Computed values

a-SiO2 with OH coverage of 4.1 nm⁻², N atom (in C6H16HfN2; bonded to 2 C and Hf; one of 2 alike) of the adsorbed product of the step O-H* + O-Hf(NEtMe)3* → (O)2Hf(NEtMe)2* + HNEtMe (earlier: Hf(NEtMe)4 binds at O-H and loses NEtMe as HNEtMe), areal coverage of 0.69 per square nanometer by r²SCAN+rVV10 (remark: one small patch, and a learned potential made the glass; the surface is metastable, as it has a lower form; the product may have lower forms) → shortest N–C bond length 1.45 Å, longest N–C bond 1.46 Å, N-Hf bond distance 1.99 Å, height along the surface normal, measured from the adsorbate-free slab's topmost heavy atom 2.0 Å